With r²SCAN, we obtain for tetragonal SiTa₄Zn (space group P4/mcc) a Ta 5d orbital occupancy per atom of 4.2, an EF-referenced center of mass of the occupied Ta 5d partial DOS of -2.19 eV, a Zn 3d orbital occupancy per atom of 9.9, an EF-referenced center of mass of the occupied Zn 3d partial DOS of -7.45 eV, a Si 3p orbital occupancy per atom of 3.0 and an EF-referenced center of mass of the occupied Si 3p partial DOS of -4.36 eV.

With r²SCAN, we obtain for hexagonal Ni₃Sc₂Si (space group P6₃/mmc) a Sc 3d orbital occupancy per atom of 1.9, an EF-referenced center of mass of the occupied Sc 3d partial DOS of -2.35 eV, a Ni 3d orbital occupancy per atom of 8.8, an EF-referenced center of mass of the occupied Ni 3d partial DOS of -2.29 eV, a Si 3p orbital occupancy per atom of 3.4 and an EF-referenced center of mass of the occupied Si 3p partial DOS of -3.83 eV.

With r²SCAN, we obtain for tetragonal Ni₄Pt₃Ti (space group I4/mmm) a Ti 3d orbital occupancy per atom of 2.9, an EF-referenced center of mass of the occupied Ti 3d partial DOS of -2.81 eV, a Ni 3d orbital occupancy per atom of 8.8, an EF-referenced center of mass of the occupied Ni 3d partial DOS of -1.79 eV, a Pt 5d orbital occupancy per atom of 9.0 and an EF-referenced center of mass of the occupied Pt 5d partial DOS of -3.89 eV.

With r2SCAN+rVV10, we obtain for HfTaTe4 (space group P2/m) a Hf 5d orbital occupancy per atom of 3.0, a Ta 5d orbital occupancy per atom of 3.9, an EF-referenced center of mass of the occupied Ta 5d partial DOS of -2.95 eV, a Te 5s orbital occupancy per atom of 1.8, an EF-referenced center of mass of the occupied Te 5s partial DOS of -11.54 eV and a Te 5p orbital occupancy per atom of 4.3.

Calculations on trigonal Ge₄O₇Rb₂ (space group P3̄m1) with r²SCAN yield a Rb 4p orbital occupancy per atom of 6.0, an occupied Rb 4p band center relative to the valence band maximum of -9.76 eV, a Ge 4s orbital occupancy per atom of 1.0, an occupied Ge 4s band center relative to the valence band maximum of -5.52 eV, a Ge 4p orbital occupancy per atom of 1.2 and an occupied Ge 4p band center relative to the valence band maximum of -3.81 eV.

Calculations on hexagonal Al₁₂Au₇Ba₂ (space group P6̄) with r²SCAN yield a Ba 5p orbital occupancy per atom of 5.9, an EF-referenced center of mass of the occupied Ba 5p partial DOS of -13.42 eV, an Au 5d orbital occupancy per atom of 9.5, an EF-referenced center of mass of the occupied Au 5d partial DOS of -5.92 eV, an Al 3p orbital occupancy per atom of 2.3 and an EF-referenced center of mass of the occupied Al 3p partial DOS of -3.85 eV.

Calculations on tetragonal Cu₃GaGe₄Sr₂ (space group P4̄m2) with r²SCAN yield a Cu 3d orbital occupancy per atom of 9.7, an EF-referenced center of mass of the occupied Cu 3d partial DOS of -3.31 eV, a Ga 4s orbital occupancy per atom of 1.1, an EF-referenced center of mass of the occupied Ga 4s partial DOS of -7.20 eV, a Ga 4p orbital occupancy per atom of 2.2 and an EF-referenced center of mass of the occupied Ga 4p partial DOS of -4.33 eV.

With r2SCAN+rVV10, we obtain for BiCmI6 (space group C2) a Bi 6s orbital occupancy per atom of 2.0, an occupied Bi 6s band center relative to the valence band maximum of -10.06 eV, a Bi 6p orbital occupancy per atom of 2.3, a Cm 6d orbital occupancy per atom of 1.9, a Cm 5f orbital occupancy per atom of 7.2 and a centre of the filled Cm 5f band with respect to the valence band maximum of -2.59 eV.